DFT results

Compound	Space group	System	Functional	Remark	Result
amorphous In-Ga oxide (In:Ga = 1:5)	-	O atom (neighbours Ga at 1.93 Å (which has 6 O), Ga at 1.99 Å (5 O), Ga at 2.16 Å (5 O), Ga at 2.20 Å (3 O); 2.96 Å from the defect) at an O vacancy holding one H (charge -1; as H on metal; the missing O was bonded to 1 In and 3 Ga; nearest metals Ga at 1.5 Å, Ga at 2.1 Å, Ga at 2.1 Å, In at 2.3 Å and In at 3.5 Å)	LAK ΔSCF on r2SCAN geometries	not checked against measurements; a learned potential made the glass; metals trap two of the electrons, and in HSE06 such forms are almost never as stable as charge +1; without the cell's charged background, about 0.2 eV higher per unit of positive charge	O 1s core-level binding energy shift relative to the O average in the defect-free film -0.23 eV
the reactant complex of the gas-phase reaction Ru(C2H5)Cp(CO)2 + HOSiH2OSiH2OH → Ru(OSiH2OSiH2OH)Cp(CO)2 + C2H6	-	singlet; second reactant: a molecular model of a pair of neighbouring silanols; surface modeled: silica	ωB97X-D3(BJ)	-	Ru-C bond length (bond that breaks during the reaction) 2.14 Å; Mayer bond order of the Ru–C bond broken in the reaction 0.90; H-O bond length (bond that breaks during the reaction) 0.97 Å; Mayer bond order of the H–O bond broken in the reaction 0.89; ruthenium–oxygen distance for the bond that the reaction forms 3.78 Å; bond order (Mayer) of the Ru–O bond formed on going from reactants to products 0.00
decomposition of surface-bound CH₃CCHC(C)O to surface-bound CH₃CCHCC and oxygen adatom on Mo(321)	-	-	rev-vdW-DF2	not checked against measurements	ΔE of reaction with adsorbates at infinite separation -1.52 eV
InGaZnO₄ quenched into the amorphous state at 3 K ps⁻¹	-	O atom (bonded to 2 In and 1 Ga at 1.85 to 2.14 Å), quenched structure 5, no defects	r2SCAN meta-GGA	such values missed their lab check; a learned potential made the glass; the sign means little, as η is near 1	electric quadrupole coupling constant C_Q of the O-17 nucleus 5.31 MHz; quadrupole asymmetry parameter η 0.93
MoBr₄/MoSi₂(101̄1) (hexagonal phase, Si termination)	-	-	rev-vdW-DF2	the surface itself rearranges	change in zero-point energy upon adsorption 0.03 eV; Bader charge on the adsorbate (net) -1.17 e; adsorption-induced work function change at a coverage of one adsorbate per 1.07 nm² 0.23 eV; highest harmonic vibrational frequency of the adsorbate 266 cm^-1
gas-phase reaction IrI2 → IrI + I	-	-	a collision-limit estimate on ωB97M-V//PBE0-D3(BJ)	not checked against measurements; spin-orbit coupling is treated only roughly	upper bound on log10(k∞/s⁻¹) at 200 °C -12.0; upper bound on log10(k∞/s⁻¹) at 300 °C -7.0; upper bound on log10(k∞/s⁻¹) at 400 °C -3.5
Cl occupying Al sites at the coincidence-lattice interface of RuAl(110) against N-terminated TiN(111)	-	1 solute per 1.64 nm², 13:21 surface unit cell match, twist angle 11.3°, TiN strain 1.7% and -1.2%	RPBE	the same calculation in r2SCAN missed its lab check; an idealized interface, with no sites tried inside the TiN	Rice-Wang embrittlement energy per solute atom, signed negative for embrittlers and positive for cohesion enhancers, solute ending up on the TiN fracture surface -1.98 eV
Co on W's site in free-standing monolayer 2H-WS2	-	-	HSE06 hybrid DFT	such values missed their lab check	(+/0) charge transition level above the VBM 0.37 eV; (+/0) charge transition level below the CBM 1.99 eV; vacuum-aligned ε(+1/0) -5.74 eV; (0/-) charge transition level above the VBM 1.40 eV; (0/-) charge transition level below the CBM 0.96 eV; vacuum-aligned ε(0/-1) -4.71 eV
reaction Al(C2H5)(dmap)* → Al(dmap)* + C2H5* on Al/Ni-terminated NiAl(110)	-	dmap: 1-dimethylamino-2-propoxide	optB88-vdW//rev-vdW-DF2	the same calculation in rev-vdW-DF2 missed its lab check	energy barrier for the surface reaction from the adsorbed initial state 1.05 eV
gas-phase dissociative ionization e⁻ + Si(vinyl)F2 → Si(vinyl)F⁺ + F + 2 e⁻	-	-	ωB97M-V//ωB97X-D3(BJ)	not checked against measurements	minimum energy thermochemically required for the reaction at 0 K 13.62 eV
OSiO adsorbed on Al-terminated Al3Ti(110)	-	-	rev-vdW-DF2	this method missed its lab check; the surface itself rearranges	formation energy w.r.t. H₂O(g) + SiH₄(g) + H₂(g) -3.02 eV
molybdenum monocarbide	P6̄m2	diffusion of interstitial H, without tunneling correction, fastest diffusion direction [001]	r2SCAN + harmonic transition-state theory	not checked against measurements; the barrier along one axis is at rougher settings; one hop wasn't confirmed by a DFT saddle, so a barrier may be higher	log₁₀ D (D in m²/s) at 100 °C -11.6; log₁₀ D (D in m²/s) at 400 °C -9.0; log₁₀ D (D in m²/s) at 800 °C -7.7; effective activation energy of diffusivity, −kB d(ln D)/d(1/T), at 400 °C 0.44 eV; log₁₀ of the diffusivity prefactor in m²/s at 400 °C -5.7
reactant complex of the gas-phase abstraction Ru(dmpd)2 + CH3 → Ru(CH3C(CH2)CHC(CH2)CH2)(dmpd) + CH4	-	doublet; dmpd: 2,4-dimethylpentadienyl	PBE0-D3(BJ)//ωB97X-D3(BJ)	not checked against measurements	ΔH_298 with respect to the isolated reactants -3.0 kJ mol⁻¹
dissociation of adsorbed CH₃ into adsorbed CH₂ and H on Ru(0001) with 6.9 preadsorbed CH₃ per nm²	-	slab area 1.02 × 10⁻¹⁴ cm² per cell	rev-vdW-DF2	this method missed its lab check on clean surfaces' barriers	energy barrier for the surface reaction from the adsorbed initial state 0.65 eV; reverse activation barrier from the separately adsorbed products 0.39 eV; ETS(covered) − ETS(clean), both relative to the gas phase 0.67 eV
amorphous Ga2O3	-	O atom (bonded to 4 Ga; 2.48 Å from the defect) at an O vacancy holding one H (charge -1; as H on metal; the missing O was bonded to 3 Ga; nearest metals Ga at 1.7 Å, Ga at 1.9 Å, Ga at 2.2 Å, Ga at 2.7 Å and Ga at 3.2 Å)	HSE06 on r2SCAN geometries	such values missed their lab check; a learned potential made the glass; metals trap two of the electrons, and in HSE06 such forms are almost never as stable as charge +1	electric quadrupole coupling constant C_Q of the O-17 nucleus 4.16 MHz
aqueous half-reaction [Fe(OH)3(H2O)3] + e⁻ ⇌ [Fe(OH)3(H2O)]⁻ + 2 H2O	-	-	r2SCAN-D4/SMD//B3LYP-D4 with 12 explicit outer waters	the method's mean absolute error on like measurements is 0.30 V	standard redox potential (vs. SHE) -0.62 V
SiF2CH3 adsorbed on Si-terminated C49-TiSi2(021) (axes a < c < b)	-	-	RPBE//rev-vdW-DF2	the same calculation in rev-vdW-DF2 missed its lab check	reaction energy of formation from gaseous CH₄, SiH₄, HF and H₂ -2.15 eV
gaseous TaCl4(NEt2)	-	name: tetrachloro(diethylamido)tantalum	ωB97M-V//ωB97X-D3(BJ)	-	negative-ion energy change on relaxing from the neutral's geometry -0.32 eV
palladium	Fm3̄m	diffusion of interstitial Cl	RPBE + harmonic transition-state theory on rescaled r2SCAN geometries and vibrations	not checked against measurements; run without spin, though r2SCAN would give the crystal moments; most of the impurity would be trapped at vacancies, so a measured diffusivity would be lower	log₁₀ D (D in m²/s) at 100 °C -10.5; log₁₀ D (D in m²/s) at 400 °C -8.6; log₁₀ D (D in m²/s) at 800 °C -7.8; effective activation energy of diffusivity, −kB d(ln D)/d(1/T), at 400 °C 0.31 eV; log₁₀ of the diffusivity prefactor in m²/s at 400 °C -6.3
the aqueous cleavage of the Ti-O bond of Ti(OH)3-OTi(OH)3 (a cluster model of TiO2) by H2O2 (keeping its O-O bond)	-	3 further explicit waters, etchant at 1 mol/L, a path on which the metal first binds the new group	PBE0-D3(BJ)/SMD//B3LYP-D4	this method missed its lab check; includes the metal's uptake of water; the metal may hold too few waters; forms with a further bridge, which can be much lower, were left out	relative Gibbs energy of IM3 (bond unbroken, new non-aqua ligand on the metal center, separated reactants = 0, 25 °C) -20.5 kJ mol⁻¹; free energy of the H-transfer transition state TS4 relative to the isolated reactants at 25 °C 5.0 kJ mol⁻¹; Gibbs energy of the fourth intermediate relative to the separated reactants (with the bond whole and a new group other than water on the metal, 25 °C) -5.2 kJ/mol; relative Gibbs energy of transition state 5 (Ti–O scission, 25 °C, separated reactants = 0) 22.8 kJ mol⁻¹; Gibbs free energy of the product complex relative to the separated reactants at 25 °C -5.4 kJ mol⁻¹
W solute at the CSL-matched Mo(110)‖Ru(0001) interface	-	1.05 nm² of interface per solute atom, supercell with 15:16 surface cells, rotation angle 24.7°, in-plane strains in Ru of 3% and 0.9%	r2SCAN meta-GGA	this method missed its lab check; an idealized interface, with no sites tried inside the Ru	Rice-Wang change in work of separation per solute atom, solute on the Ru fracture surface (negative if embrittling) 1.47 eV; W_sep(segregated) − W_sep(clean), solute on the Ru free surface 0.22 J m⁻²
Σ5 (430)/(100)[001] asymmetric tilt grain boundary in rock-salt MgO	-	-	r2SCAN meta-GGA	from thin grains and few k-points, so it can be tenths of an eV off; the two grains' band edges are offset, which narrows the gap	highest occupied level relative to the bulk valence band maximum 0.00 eV; lowest unoccupied level relative to the bulk conduction band minimum -1.51 eV
ionizing collision of an electron with a free PF₂Br molecule producing PFBr + F⁺ + 2e	-	-	PBE0-D3(BJ)//ωB97X-D3(BJ)	not checked against measurements	minimum energy thermochemically required for the reaction at 0 K 22.49 eV
cleavage of the MoO–OH bond in gas-phase MoO(OH)	-	-	CCSD(T)//ωB97X-D3(BJ)	not checked against measurements; some of this molecule's thresholds have a large triples correction	ΔE_diss(0 K) 5.03 eV